Computed values

compound	system	method	remark	stable charge q for EF at the VBM of orthorhombic Hf0.5Zr0.5O2 [e]	stable charge state with the Fermi level at the CBM of orthorhombic Hf0.5Zr0.5O2 [e]
an O vacancy with added 2 F near the interface of orthorhombic Hf0.5Zr0.5O2(100) on amorphous Al2O3	0.7 Å into the amorphous Al2O3 from interface 1	HISS	one site in one model; shallow levels aren't counted	2	0.00
O vacancy with 2 N in place of 2 O beside it near the interface of orthorhombic Hf0.5Zr0.5O2(100) on amorphous SiO2	located 0.7 Å inside the orthorhombic Hf0.5Zr0.5O2 layer from interface 1	DFT-r2SCAN	one site in one model; shallow levels aren't counted; involves a charge at which two N have bonded as N2 or its anion; the defect moves or rebonds away from this site; includes a wider rearrangement of the stack; its depth differs with its charge	6	0.00